Computed values

HfSiO₄–PtSi₃ interface | DFT (r2SCAN) (remark: a learned potential made the glass; this method failed a lab check: effective work function on HfO₂) | effective work function 4.255 eV